Simulation summary

Formula  Space group  System  Functional  Result
Ga1 N3 Sc1 Y1  P3m1, #156  +0.5% uniaxial strain along [1-100]  LDA  total energy per atom referenced to zero strain 0.149 meV/atom; tension-positive uniaxial stress 1.047 GPa
Ga3 N1 P2  I4̄m2, #119  -2% uniaxial strain along [001]  PBEsol  total energy per atom referenced to zero strain 2.293 meV/atom; tension-positive uniaxial stress -1.965 GPa
Ge1 Lu2 Mg1 O6  R3, #146  -2.4% biaxial strain in the (0001) plane  r2SCAN  total energy per atom referenced to zero strain 16.58 meV/atom; avg. in-plane stress (+ = tension) -10.19 GPa
Ga5 In1 Sb6  R3, #146  +1% biaxial strain in the (0001) plane  r2SCAN  total energy per atom referenced to zero strain 2.284 meV/atom; avg. in-plane stress (+ = tension) 1.194 GPa
Cd1 O1  Fm3̄m, #225  -1.6% biaxial strain in the (001) plane  PET-OMAD-S (machine-learned potential)  total energy per atom referenced to zero strain 4.481 meV/atom; avg. in-plane stress (+ = tension) -3.646 GPa
cubic Mg₂Si  -  +2% biaxial strain in the (111) plane  SevenNet-0+D3(BJ) (machine-learned potential)  total energy per atom referenced to zero strain 5.155 meV/atom; avg. in-plane stress (+ = tension) 1.892 GPa
Pb3CdSe4  C2/m  -1.5% biaxial strain in the (010) plane  PBEsol  total energy per atom referenced to zero strain 3.508 meV/atom; avg. in-plane stress (+ = tension) -1.426 GPa
Pd4 Se1  P4̄2₁c, #114  +3.6% uniaxial strain along [001]  PET-OMAD-S (machine-learned potential)  total energy per atom referenced to zero strain 4.344 meV/atom; tension-positive uniaxial stress 2.299 GPa
Nb1 Si2 Ti2  P4/mbm, #127  +1.5% uniaxial strain along [110]  PET-OMat-S (machine-learned potential)  total energy per atom referenced to zero strain 2.588 meV/atom; tension-positive uniaxial stress 3.615 GPa
Pb1 Se2 Sn1  P4/mmm, #123  +1.6% biaxial strain in the (001) plane, other dimensions held  LDA  total energy per atom referenced to zero strain 6.280 meV/atom; avg. in-plane stress (+ = tension) 2.393 GPa
Ge8 Pb1 Sn3  P3m1, #156  -0.75% biaxial strain in the (11-20) plane  MACE-MPA-0 (machine-learned potential)  total energy per atom referenced to zero strain 0.967 meV/atom; avg. in-plane stress (+ = tension) -0.755 GPa
Cl2 Cs2 F4 Pt1  I4/mmm, #139  -1% uniaxial strain along [001]  WC  total energy per atom referenced to zero strain 0.152 meV/atom; tension-positive uniaxial stress -0.266 GPa
SrPbTeO6  P312  +1.5% shear strain between [0001] and [11-20]  r2SCAN  total energy per atom referenced to zero strain 0.402 meV/atom; shear stress component 0.558 GPa
c-BN  -  -1% uniaxial strain along [111]  non-SCC DFTB (tight binding)  total energy per atom referenced to zero strain 1.395 meV/atom; tension-positive uniaxial stress -7.186 GPa
wolframite-type InVO4  P2/c  -1.5% biaxial strain in the (001) plane  MACE-MPA-0 (machine-learned potential)  total energy per atom referenced to zero strain 4.002 meV/atom; avg. in-plane stress (+ = tension) -3.847 GPa
3R-AgInO₂  -  -0.8% biaxial strain in the (11-20) plane  PET-OMAD-S (machine-learned potential)  total energy per atom referenced to zero strain 1.479 meV/atom; avg. in-plane stress (+ = tension) -2.025 GPa
S1 Te1 Tl1  P1, #1  +2.25% biaxial strain in the (001) plane  PBEsol  total energy per atom referenced to zero strain 2.047 meV/atom; avg. in-plane stress (+ = tension) 0.482 GPa
hexagonal GeSb4Te7  P-3m1  +1.5% uniaxial strain along [11-20]  r2SCAN+rVV10  total energy per atom referenced to zero strain 1.341 meV/atom; tension-positive uniaxial stress 0.903 GPa
C1 Ge6 Sn1  P3m1, #156  +2.25% uniaxial strain along [0001]  MACE-MPA-0 (machine-learned potential)  total energy per atom referenced to zero strain 3.060 meV/atom; tension-positive uniaxial stress 1.986 GPa
C1 Si7  Pmm2, #25  +1.2% uniaxial strain along [010]  Tersoff (force field)  total energy per atom referenced to zero strain 1.262 meV/atom; tension-positive uniaxial stress 1.990 GPa
Ag1 Au1 Sc1  I4mm, #107  -1% uniaxial strain along [110]  PET-MAD-S 1.6 (machine-learned potential)  total energy per atom referenced to zero strain 0.928 meV/atom; tension-positive uniaxial stress -1.610 GPa
hafnon (HfSiO₄)  -  +1% biaxial strain in the (110) plane  LDA  total energy per atom referenced to zero strain 2.064 meV/atom; avg. in-plane stress (+ = tension) 3.483 GPa
In2 S1 Se5  P1, #1  -1% uniaxial strain along [001]  rVV10  total energy per atom referenced to zero strain 0.273 meV/atom; tension-positive uniaxial stress -0.301 GPa
Al1 Ga1 N2  P4/mmm, #123  +2% biaxial strain in the (100) plane  PET-MAD-S 1.6 (machine-learned potential)  total energy per atom referenced to zero strain 13.39 meV/atom; avg. in-plane stress (+ = tension) 11.89 GPa
NbP2  C2/m  -0.5% biaxial strain in the (001) plane  r2SCAN  total energy per atom referenced to zero strain 0.824 meV/atom; avg. in-plane stress (+ = tension) -1.626 GPa
Hg1 Mg3 Te4  P4̄3m, #215  -1.5% uniaxial strain along [001]  r2SCAN+D3(BJ)  total energy per atom referenced to zero strain 0.490 meV/atom; tension-positive uniaxial stress -0.318 GPa
GdCuOSe  P4/nmm  +1.5% uniaxial strain along [100]  MACE-MPA-0 (machine-learned potential)  total energy per atom referenced to zero strain 1.488 meV/atom; tension-positive uniaxial stress 1.842 GPa
Pb1 S4 Sn2 Zn1  Cm, #8  -3% biaxial strain in the (100) plane  r2SCAN  total energy per atom referenced to zero strain 7.628 meV/atom; avg. in-plane stress (+ = tension) -1.622 GPa
ZnBeSe2  I-42d  +3% shear strain between [110] and [001]  CHGNet 0.3.0 (machine-learned potential)  total energy per atom referenced to zero strain 1.303 meV/atom; shear stress component 0.698 GPa
Cd4 S1 Se2 Te1  R3m, #160  -2% biaxial strain in the (10-10) plane  MACE-MPA-0 (machine-learned potential)  total energy per atom referenced to zero strain 4.564 meV/atom; avg. in-plane stress (+ = tension) -1.192 GPa
NiPtCu8  P4/m  +1.6% biaxial strain in the (001) plane  r2SCAN+rVV10+SOC  total energy per atom referenced to zero strain 2.440 meV/atom; avg. in-plane stress (+ = tension) 1.979 GPa
Br1 Li10 N3  P6̄m2, #187  +1% biaxial strain in the (0001) plane  PBEsol  total energy per atom referenced to zero strain 0.640 meV/atom; avg. in-plane stress (+ = tension) 1.167 GPa